Calculations on Hf2Ru (P4/mmm) with DFT (r2SCAN) yield a calculated density of 13.65 g/cm³, a mean nearest-neighbour distance of 2.849 angstrom, an a-axis lattice constant of 3.235 angstrom, a cell length c of 10.65 angstrom and a mean Hf-site bond distance (CN = 8) of 2.953 angstrom.